compound & system & theory & remark & result \\
\hline
gas-phase reaction SiI(CH3)3 → Si(CH2)(CH3)2 + HI & - & CCSD(T)//PBE0-D3(BJ) & not checked against measurements & reaction enthalpy at 298 K 306.6 kJ/mol \\
gas-phase protolysis Rh(C2H4)2Cp + N2H4 → Rh(NH2NH)(C2H4)2 + CpH & - & r2SCAN-D4//ωB97X-D3(BJ) & the same calculation in ωB97M-V missed its lab check on transition metals' reaction enthalpies & enthalpy of reaction at 298 K 110.4 kJ/mol \\
Cl + SiH$_{2}$Cl$_{2}$ → HCl + SiHCl$_{2}$ (abstraction, gas phase) & - & PBE0-D3(BJ)//ωB97X-D3(BJ) & - & enthalpy of reaction at 298 K -59.3 kJ/mol \\
the gas-phase reaction Al(CH3CH(CH2)CH3)Br2 → AlHBr2 + CH3C(CH2)CH3 & - & r2SCAN-D4//PBE0-D3(BJ) & the same calculation in ωB97M-V missed its lab check & reaction enthalpy at 298 K 115.2 kJ/mol \\
the gas-phase ligand exchange Rh(MeCp)(chd) + AlH3 → RhH(chd) + AlH2(MeCp) & chd: 1,3-cyclohexadiene & PBE0-D3(BJ)//ωB97X-D3(BJ) & not checked against measurements & enthalpy of reaction at 298 K 147.1 kJ/mol \\
reaction of WOF$_{4}$ with HCl to form WOClF$_{3}$ and HF in the gas phase & - & PW6B95-D3(BJ)//ωB97X-D3(BJ) & the same calculation in ωB97M-V missed its lab check on transition metals' reaction enthalpies & enthalpy of reaction at 298 K 22.8 kJ/mol \\
the gas-phase ligand exchange InCl3 + Al(CH3)3 → In(CH3)Cl2 + Al(CH3)2Cl & - & PBE0-D3(BJ)//ωB97X-D3(BJ) & not checked against measurements & enthalpy of reaction at 298 K -72.4 kJ/mol \\
gas-phase reaction MoO2Br2 + SiH(OSiH3)3 → MoO2(Si(OSiH3)3)Br + HBr & second reactant: a molecular model of a hydride; surface modeled: silica & PW6B95-D3(BJ)//ωB97X-D3(BJ) & not checked against measurements; a species has a lower, rearranged form & enthalpy of reaction at 298 K 119.4 kJ/mol \\